Calculations on the etch step (*Ge)2(*SiH)GeH + HCl(g) → (*Ge)(*SiH)GeHCl + *GeH (HCl breaking the Ge-Ge back bond) on Si0.5Ge0.5(100)-(2×1), with one H on each dimer atom (1.22 nm² cell) with rev-vdW-DF2//r2SCAN+rVV10 (remark: not checked against measurements; one random arrangement of the alloy) yield an adsorption energy of the reactant in the initial state, negative when bound of -0.19 eV and a reaction energy from the separated reactants to the product of 0.09 eV.
Calculations on the reaction O-HfCl3* + MeOH → O-HfCl2(OMe)* + HCl (co-reactant's ligand exchange; following O-H* + HfCl4 → O-HfCl3* + HCl; the grafted Hf is bonded to one O and one OH of the surface) on alpha-cristobalite SiO2 (101) surface, single silanol coverage 4.9 /nm² (periodic surface cell, 1.63 nm²) with r2SCAN+rVV10 (remark: not checked against measurements) yield a ΔE_ads before reaction (negative if bound) of -1.19 eV, a net reaction energy including product desorption, from separated reactants to separated products of 0.15 eV, a reaction energy at the most stable site found, from separated reactants to separated products of 0.03 eV, a reaction energy to the adsorbed product state, referenced to the separated reactants, before desorption of -0.23 eV and an energy required to desorb the gaseous product of 0.38 eV.
With r2SCAN+rVV10, we obtain for the reaction PH3(g) → PH2* + H* (dissociative adsorption) at the two atoms of one dimer (bare Si and bare Si) on clean Si0.75Ge0.25(001)-2×1, strained to the lattice of Si (−1.0%) (2.36 nm² cell) (remark: not checked against measurements; one random arrangement of the alloy) a ΔE_ads before reaction (negative if bound) of -1.40 eV and a reaction energy relative to the separated reactants of -2.32 eV.
With ωB97M-V//r2SCAN+rVV10, we obtain for the ligand transfer F* + SiCl2(CH3)2 → Cl* + SiFCl(CH3)2, which hands Cl to a top Zr atom (originally bonded to 6 F) on β-ZrF4(100) surface (1.54 nm^2 surface supercell) (remark: not checked against measurements) an adsorption energy of the reactant in the initial state, negative when bound of -0.91 eV, a reaction energy ΔE = E(separated products) − E(separated reactants) of -0.18 eV, a reaction energy to the adsorbed products, referenced to the separated reactants, excluding desorption of -0.91 eV and an E_des(product) of 0.73 eV.
Calculations on the etch step (*Si)3Si• + CH3F(g) → (*Si)3SiF + CH3(g) (the dangling bond taking F from CH3F) on slab of Si(111) whose top-layer atoms are each capped with one H (supercell cross-section 1.15 nm²) with HSE06-D3(BJ)//r2SCAN+rVV10 with a CCSD(T) cluster correction (remark: not checked against measurements) yield an energy of adsorption before reaction (negative = favourable) of -0.13 eV, a reaction energy ΔEr (free reactants → free products) of -0.98 eV, an E(adsorbed products) − E(separated reactants) of -1.09 eV and an E_des of the gaseous product of 0.11 eV.
With RPBE//r2SCAN+rVV10, we obtain for the reaction RuO4 → RuO3* + O* (dissociative adsorption) on pristine Pt(111) surface (periodic surface cell, 1.07 nm²) (remark: not checked against measurements; a structure isn't fully relaxed; its electronic state is in doubt) a ΔE_ads before reaction (negative if bound) of -0.49 eV.
With r2SCAN+rVV10, we obtain for the reaction O-H* + SiMe3Cl → O-SiMe3* + HCl (first ligand exchange) on hydroxylated m-HfO2(-111), OH_t = 2.3 nm⁻² and OH_br = 2.3 nm⁻² (t = terminal, br = bridging) (periodic surface cell, 1.31 nm²) (remark: not checked against measurements) a ΔE_ads before reaction (negative if bound) of -0.85 eV, a net reaction energy including product desorption, from separated reactants to separated products of -0.36 eV, a reaction energy to the adsorbed product state, referenced to the separated reactants, before desorption of -0.97 eV and an energy required to desorb the gaseous product of 0.61 eV.
Calculations on the reaction O-H* + MoO2Cl2 → O-MoO2Cl* + HCl (first ligand exchange) on hexagonal La2O3(0001) hydroxylated to 10.0 OH/nm² (periodic surface cell, 1.20 nm²) with rev-vdW-DF2//r2SCAN+rVV10 (remark: not checked against measurements; a more strongly bound state lies off this path; other bonds change too) yield a ΔE_ads before reaction (negative if bound) of -2.48 eV.
With RPBE//r2SCAN+rVV10, we obtain for the reaction BH3 → BH2* + H* (dissociative adsorption) on bare TiN(100) surface (periodic surface cell, 1.16 nm²) (remark: not checked against measurements; its electronic state is in doubt) a ΔE_ads before reaction (negative if bound) of -1.73 eV.
With rev-vdW-DF2//r2SCAN+rVV10, we obtain for the reaction SiH4(g) → SiH3* + H* (dissociative adsorption; SiH3 goes to the Ge rest atom and H to the Ge adatom) at an adatom and the nearest rest atom (bare Ge and bare Ge) on clean Ge(111)-2×2 with adatoms (1.66 nm² cell) (remark: not checked against measurements) a ΔE_ads before reaction (negative if bound) of -0.24 eV and a reaction energy relative to the separated reactants of -0.55 eV.
With r2SCAN+rVV10, we obtain for the reaction O-H* + AlMe2Cl → O-AlMeCl* + CH4 (first ligand exchange) on hydroxylated m-ZrO2(-111) with 4.5 bridging OH groups per nm² (periodic surface cell, 1.33 nm²) (remark: not checked against measurements) a ΔE_ads before reaction (negative if bound) of -2.60 eV, a net reaction energy including product desorption, from separated reactants to separated products of -3.53 eV, a reaction energy to the adsorbed product state, referenced to the separated reactants, before desorption of -3.64 eV and an energy required to desorb the gaseous product of 0.12 eV.
Calculations on the ligand transfer F* + Si(CH3)4 → CH3* + SiF(CH3)3, which hands CH3 to a top Si atom (originally bonded to 3 N and 1 F) on β-Si3N4(0001) with 6.0 F and 6.0 NH per nm² (1.50 nm² cell) with RPBE//r2SCAN+rVV10 (remark: not checked against measurements) yield an adsorption energy of the reactant in the initial state, negative when bound of 0.27 eV, a reaction energy ΔE = E(separated products) − E(separated reactants) of 0.20 eV, a reaction energy to the adsorbed products, referenced to the separated reactants, excluding desorption of 0.44 eV and an E_des(product) of -0.25 eV.